First-principles data

| compound | symmetry | system | method | remark | result |
|---|---|---|---|---|---|
| full-Heusler HfNi2Sn | Fm-3m | - | GGA-PBEsol | - | D(E) averaged from about 0.2 eV below to about 0.2 eV above EF 0.521 states/eV per atom; avg. Fermi velocity vF 3.999 10⁵ m/s; shear modulus (VRH average) 55.26 GPa; Hill Young's modulus EH 149.8 GPa; c11 212.3 GPa; c12 152.4 GPa |
| ScC2 | P6/mmm | - | GGA-PBEsol | - | D(E) averaged from about 0.2 eV below to about 0.2 eV above EF 0.338 states/eV per atom; avg. Fermi velocity vF 6.507 10⁵ m/s; shear modulus (VRH average) 168.6 GPa; Hill Young's modulus EH 415.8 GPa; c11 567.6 GPa; c12 136.8 GPa |
| VNbCN | P3m1 | constrained to the HfNbCN lattice | PW91 | - | D(E) averaged from about 0.2 eV below to about 0.2 eV above EF 0.671 states/eV per atom; avg. Fermi velocity vF 2.964 10⁵ m/s |
| LiPt | P-6m2 | - | DFT-LDA | doubtful | D(E) averaged from about 0.2 eV below to about 0.2 eV above EF 0.292 states/eV per atom |